Calculated properties

crystal  system  method  remark  VBM depth below vacuum [eV]
CuBr (copper(I) bromide)  atomically thin sheet, same cell size and shape as CuI  PBE  -  5.23
Al2SeS  sheet  PBEsol  doubtful  6.09